Calculated properties

Q: What does PBEsol give for CO4Si [#22]?
A: The volume per atom is 10.6 A^3/atom.